Compound, Case, Method, Remark, Segregation energy from the fifth atomic layer to the top atomic layer (a covered site) (negative if favourable) [eV], Segregation energy from the fifth to the third atomic layer (negative if favorable) [eV]
H-covered GaN(0001)-2×2 with N adatoms, "neutral B atom on Ga's site, 1.05 nm² cell", HSE06-D3(BJ)//r2SCAN+rVV10, r2SCAN+rVV10 missed its lab check, -0.69, -0.24